First-principles data

## MnAg (R-3m)
PET-OMat-S (machine-learned potential) results
remark: not the ground state
volume: 16.6 Å³/atom